Simulation summary

r2SCAN run on Si₂CN₄ in #41, rhodium at the silicon position (Rh_Si) finished: nearest-neighbor Rh-N distance (charge state -1) = 1.98 Å, off-centre displacement of the Rh atom at charge -1 = 0.45 Å, nearest-neighbor Rh-N distance (charge state -3) = 2.16 Å, off-centre displacement of the Rh atom at charge -3 = 0.86 Å, nearest-neighbor Rh-C distance (charge state -4) = 1.97 Å, off-centre displacement of the Rh atom at charge -4 = 1.04 Å
DD-RSH-CAM run on Ta3N5 in Cmcm, Rh on Ta's site, on the 8f site with 6 N neighbours at a mean 2.09 Å (remark: this charge state isn't settled) finished: nearest-neighbor Rh-N distance (charge state +5) = 1.82 Å, off-centre displacement of the Rh atom at charge +5 = 0.28 Å, nearest-neighbor Rh-N distance (charge state +4) = 1.90 Å, off-centre displacement of the Rh atom at charge +4 = 0.22 Å, nearest-neighbor Rh-N distance (charge state +3) = 1.94 Å, off-centre displacement of the Rh atom at charge +3 = 0.13 Å
r2SCAN run on YAl₃N₄ in #8, rhodium at the yttrium position (Rh_Y), an ordered alloy finished: nearest-neighbor Rh-N distance (charge state +3) = 1.88 Å, off-centre displacement of the Rh atom at charge +3 = 0.02 Å, nearest-neighbor Rh-N distance (charge state +2) = 1.87 Å, off-centre displacement of the Rh atom at charge +2 = 0.06 Å, nearest-neighbor Rh-N distance (charge state +1) = 1.95 Å, off-centre displacement of the Rh atom at charge +1 = 0.05 Å